Computed values

| crystal | case | theory | remark | initial-state O 1s binding-energy shift (relative to its element's mean in the defect-free film) [eV] | initial-state O 1s binding-energy shift (relative to the same atom without the defect) [eV] |
|---|---|---|---|---|---|
| amorphous InGaZnO4 | O atom (bonded to 2 In, 1 Ga and 1 Zn; to 1 In, 1 Ga and 1 Zn without the defect; 3.99 Å from the defect) at an O vacancy holding one H (charge -1; as H on metal; the missing O was bonded to 1 In, 2 Ga and 1 Zn; nearest metals Ga at 2.0 Å, Zn at 2.0 Å, Ga at 2.2 Å, In at 2.4 Å and Zn at 3.3 Å) | DFT-r2SCAN | not checked against measurements; a learned potential made the glass; it may ionize in a larger cell; metals trap two of the electrons, and in HSE06 such forms are almost never as stable as charge +1; without the cell's charged background, about 0.2 eV higher per unit of positive charge; with the core hole its sign may differ | 0.17 | 0.37 |
| amorphous In-Ga-Zn-O (In:Ga:Zn = 3:1:2) | O atom (bonded to 3 In; 2.68 Å from the defect) at interstitial H (charge -1; as H on metal; nearest metals Ga at 1.6 Å, In at 2.2 Å, Zn at 3.2 Å, Zn at 3.3 Å and Zn at 3.3 Å) | DFT-r2SCAN | not checked against measurements; a learned potential made the glass; usually not the lowest form at this charge; without the cell's charged background, about 0.2 eV higher per unit of positive charge; with the core hole its sign may differ | -0.65 | 0.06 |